Calculated properties

We ran rev-vdW-DF2//r2SCAN+rVV10 on the reaction MoO2Cl2 → MoO2Cl* + Cl* at a full inhibitor layer of ethanol (bound by EtOH → C2H5O* + ½ H2; 5.9 per nm²) on Mo (110), bare (1.54 nm² cell) (remark: not checked against measurements; the inhibitors move aside, over an unknown barrier) and found that its adsorbed-product state energy with respect to the isolated reactants is -2.59 eV.
We ran optB88-vdW//rev-vdW-DF2 on the WO(CH$_3$)F$_3$ + H → WOF$_3$ + CH$_4$ reaction with all species adsorbed on W(110) (remark: this method puts whole depositions too far uphill) and found that its surface reaction energy ΔE, each adsorbate in its own cell is -0.33 eV.
We ran RPBE//rev-vdW-DF2 on the reaction Ru(dmpd)2* → Ru(dmpd)* + dmpd* on Ru(10-15) (dmpd: 2,4-dimethylpentadienyl) (remark: this method puts whole depositions too far uphill) and found that its surface reaction energy ΔE, each adsorbate in its own cell is -2.81 eV.
When the reaction cyclo[C(CF3)CHC(CF3)OSiHO]* → SiHOC(CF3)(CHC(CF3)(O))* on Ir(211) is calculated with r2SCAN+rVV10//rev-vdW-DF2 (remark: not checked against measurements), the surface reaction energy ΔE, each adsorbate in its own cell is 0.40 eV.
When the reaction Si-H* + aniline → Si-NHPh* + H2 on Si(100)-(2×1) surface with one OH and one H per dimer and all OH groups aligned on one side of the row (1.18 nm² cell) is calculated with ωB97M-V//r2SCAN+rVV10 (remark: not checked against measurements), the adsorbed-product state energy with respect to the isolated reactants is -0.49 eV, the reaction energy between isolated reactants and isolated products is -0.40 eV, the net reaction energy with reactants and products at infinite separation and the surface annealed is -0.55 eV and the byproduct desorption energy, E$_{des}$ is 0.09 eV.
We ran rev-vdW-DF2//r2SCAN+rVV10 on the reaction [C2H6N]* + Ru(PhEt)(Et-chd) → [C2H6N]Ru(PhEt)* + Et-chd (Ru(PhEt)(Et-chd) = (1-ethyl-1,4-cyclohexadiene)(ethylbenzene)ruthenium) at a full inhibitor layer of bis(dimethylamino)dimethylsilane (bound by SiMe2(NMe2)2 → SiC4H12N* + C2H6N*; 1.1 per nm²), less one molecule per cell, on bare TiN(100) surface (1.78 nm² cell) (remark: not checked against measurements) and found that its reaction energy between isolated reactants and isolated products is -0.02 eV.
When the reaction O-H* + B2H6 → O-B2H5* + H2 on non-crystalline HfO$_2$ with 6.7 surface OH groups per square nanometer (1.19 nm² cell) is calculated with ωB97M-V//r2SCAN+rVV10 (remark: not checked against measurements; one patch of a glass that a learned potential made; other bonds change too), the adsorbed-product state energy with respect to the isolated reactants is -0.48 eV, the reaction energy between isolated reactants and isolated products is -0.39 eV and the byproduct desorption energy, E$_{des}$ is 0.09 eV.
We ran r2SCAN+rVV10//rev-vdW-DF2 on the reaction Co(Me-amd)2* → Co(CH3NC(CH3)NCH2)(Me-amd)* + H* on Al/Co-terminated CoAl(110) (Me-amd: N,N'-dimethylacetamidinate) (remark: this method puts whole depositions too far uphill; the energy of spin polarization is rev-vdW-DF2's; may be bound too weakly, as this method favours another spin; the slab's lower magnetic state isn't used) and found that its surface reaction energy ΔE, each adsorbate in its own cell is -0.28 eV.
We ran rev-vdW-DF2 on the reaction COOH* → CO* + OH* on Al-terminated γ-TiAl(110) (remark: not checked against measurements) and found that its surface reaction energy ΔE, each adsorbate in its own cell is -1.38 eV.
We ran RPBE//r2SCAN+rVV10 on the reaction O-Mo(NtBu)2(NMe2)* → O-MoH(NtBu)2* + MeN=CH2 (β-hydride elimination; following O-H* + Mo(NtBu)2(NMe2)2 → O-Mo(NtBu)2(NMe2)* + HNMe2; the grafted Mo is bonded to one O of the surface) on α-cristobalite SiO$_2$(101) surface with a single-silanol density of 4.9 nm⁻² (1.63 nm² cell) (remark: not checked against measurements) and found that its reaction energy to the separated products is 1.55 eV, its overall reaction energy to separated products, best site found is 1.52 eV, its ΔE(ads. products), pre-desorption reaction energy is 1.88 eV and its E$_{des}$ (product) is -0.34 eV.
We ran rev-vdW-DF2 on the decomposition of chemisorbed or physisorbed CH$_3$OH to surface-bound CH$_3$O and H on Ni/Si-terminated NiSi(111) (remark: not checked against measurements) and found that its surface reaction energy ΔE, each adsorbate in its own cell is -1.31 eV.
We ran RPBE//rev-vdW-DF2 on the H-transfer step from adsorbed CH$_3$CHOH to the Cu(111) surface, CH$_3$CHOH* → CH$_2$CHOH* + H* (remark: not checked against measurements) and found that its surface reaction energy ΔE, each adsorbate in its own cell is -0.02 eV.